| Formula | Symmetry | Case | Theory | Result |
|---|---|---|---|---|
| cubic PtAl2 | Fm-3m | freestanding 1.88-nm-thick (110)-oriented thin film, 9-atomic-layer-thick film | DFT-r2SCAN | density of states at the Fermi level 0.399 states/(eV atom) |
| orthorhombic TiSi2 | Fddd | freestanding 1.24-nm-thick (111)-oriented thin film, a<b<c axis convention, 20 atomic layers, both sides ending in Si with the cut 0.28 Å above the next Si layer, ordered layer of adsorbed F (4.4 atoms/nm²) on the top surface | PBEsol on rescaled r2SCAN geometries | electronic density of states D(EF) per atom of the conducting material 0.513 states/(eV atom) |